Computed values

TASK predicts that an O vacancy with added N near the interface of amorphous Al2O3 on β-Ga2O3(-201) (0.7 Å into the amorphous Al2O3 from interface 2) (remark: one site in one model; a metastable level in HSE06; includes a wider rearrangement of the stack; an unsure charge correction; the same calculation in HSE06 missed its lab check) has an ε(+5/+4) above the β-Ga2O3 valence band maximum of 1.17 eV.
DFT (LDA) predicts that Ga and La co-doped wurtzite AlN (8.33% and 8.33% of cation sites, respectively) (fully relaxed, one Al40Ga4La4N48 SQS, uniform switching through the layered hexagonal (P6_3/mmc) structure) (remark: not checked against measurements) has a polarisation switching barrier of 260.9 meV per formula unit, a total energy change on polarization reversal with the dopant configuration frozen of 5.1 meV per formula unit and a half the switched polarization along c of 128.8 μC cm⁻².
DFT-r2SCAN gives a Ga atom (bonded to 5 O; 4.00 Å from the defect) at an O vacancy with one H 2.1 Å away (charge -1; as H on metal; the missing O was bonded to 3 Ga; the metals nearest to the vacant site are Ga at 1.4 Å, Ga at 1.6 Å, Ga at 2.2 Å, Ga at 3.2 Å and Ga at 3.6 Å) in amorphous Ga2O3 (a-Ga2O3) (remark: such values missed their lab check; a learned potential made the glass; metals trap two of the electrons) a C_Q (e²qQ/h) of ⁷¹Ga of -18.3 MHz and an asymmetry parameter of the nuclear quadrupole interaction of 0.75.
DFT-r2SCAN gives an O atom (bonded to 2 Ga and 1 Zn; 3.75 Å from the defect) at an O vacancy holding one H (charge +1; as H on metal; the missing O was bonded to 1 In and 2 Zn; nearest metals Zn at 1.9 Å, Zn at 1.9 Å, In at 2.8 Å, Ga at 3.2 Å and Ga at 3.4 Å) in amorphous 1:1:2 indium-gallium-zinc oxide (remark: not checked against measurements; a learned potential made the glass; without the cell's charged background, about 0.2 eV higher per unit of positive charge; with the core hole its sign may differ) an initial-state oxygen 1s core-electron binding energy minus its mean value in the film without defects of 0.15 eV and an O 1s binding energy shift in the initial-state approximation, relative to the same atom without the defect of -0.08 eV.
r²SCAN ΔSCF predicts that a Ga atom (neighbours O at 1.84, 2.00, 2.00 and 2.05 Å; H at 1.64 Å; nearest metal In at 3.29 Å; 1.64 Å from the defect) at an O vacancy with one H 3.3 Å away (charge -1; as H on metal; the missing O was bonded to 1 In and 2 Ga; the metals nearest to the vacant site are In at 1.5 Å, Ga at 1.7 Å, Ga at 2.7 Å, Ga at 3.5 Å and In at 3.7 Å) in amorphous ternary oxide containing indium and gallium in a mole ratio of 1 to 1 (remark: not checked against measurements; a learned potential made the glass; metals trap two of the electrons, and in HSE06 such forms are almost never as stable as charge +1; without the cell's charged background, about 0.2 eV higher per unit of positive charge) has a core-electron binding energy shift ΔCEBE of Ga 2p from the Ga mean in the defect-free film of 0.10 eV.
DD-r²SCAN + one-dimensional multiphonon theory with HSE06 coupling gives a nitrogen-for-oxygen substitution (N_{O}) in rock-salt magnesium oxide (total magnetic moment 1 μB for q = +4 and 0 μB for q = +3) (remark: it has rearranged away from the named sites; an unsure charge correction; the repulsion is overstated; such values missed their lab check badly, and real capture can be far faster) a direct non-radiative multiphonon capture cross-section for holes at 300 K, defect initially in charge state +3 of 1.7e-24 cm².
rev-vdW-DF2//r²SCAN+rVV10 gives a-SiO2 with free OH groups (restructured, HF uptake of 2.8 molecules nm⁻²) (1.45 nm² supercell) (remark: a rebuilt layer, which a real surface needn't reach; one patch of a glass that a learned potential made) an E_vac(modified) − E_vac(unmodified), each relative to the potential deep in the slab of 0.37 eV.
ωB97M-V//ωB97X-D3(BJ) predicts that the vapor-phase oxidative addition (OA) step IrCl(CO)2 + SiH4 → IrH(SiH3)Cl(CO)2 (remark: this method missed its lab check on transition metals' reaction enthalpies) has a ΔGr at 1 bar and 400 °C of -26.2 kJ mol⁻¹.
rev-vdW-DF2 on r²SCAN+rVV10 geometries predicts that the reaction In-O + H2S → In-SH + H-O of one molecule with one In-O bond in non-crystalline In2O3 (minimum from a search over such bonds) (remark: the same calculation in r2SCAN+rVV10 missed its lab check on reaction energies; a learned potential made the glass; the search is unsure in glasses with a metal; includes a lasting rearrangement of the glass) has an E(product) − E(empty glass) − E(free molecule) of 1.13 eV.
r²SCAN ΔSCF on r²SCAN+rVV10 geometries gives a surface Hf atom (bonded to 6 O; 0.8 Å below the adsorbate-free surface's top heavy atom) beside intact adsorbed iPrOH on clean monoclinic HfO2(001) slab (θ = 0.95 nm⁻²) (remark: its lab check passed, but had no case like this; the surface is metastable, as it has a lower form; its calibration, in a metal, may not carry over; at best metastable, as a reacted form is lower; a bond of the surface opens; less sure for a transition metal in a compound) a Hf 4f7/2 core ionization energy (relative to the vacuum level of the surface with no adsorbate, calibrated using one experimental peak) of 21.93 eV.
HSE06 ΔSCF on r²SCAN geometries gives N on C's site next to N on C's site in 4H-SiC [P63mc] (4H polytype, charge 0, on the C site with 4 Si at 1.89 Å and the C site with 4 Si at 1.88 to 1.90 Å, atom: Si with 2 C at 1.84 Å, 1 N at 1.86 Å and 3 Si at 2.40 to 2.58 Å, 1.9 Å from the defect) (remark: such values missed their lab check; the frozen core may make Si's shifts 10 to 20% too large) a Si 2p binding energy shift with respect to the corresponding site in the pristine bulk of -0.36 eV and a Si 2p core-level shift with respect to the site-averaged pristine bulk value of -0.38 eV.
PBE0-D3(BJ)//ωB97X-D3(BJ) gives the pre-reaction complex of the gas-phase protolysis IrF6 + H2O2 → Ir(OOH)F5 + HF (quartet electronic state) (remark: not checked against measurements; strong spin-orbit coupling is left out) an enthalpy relative to the separated reactants at 298 K of -106.8 kJ mol⁻¹.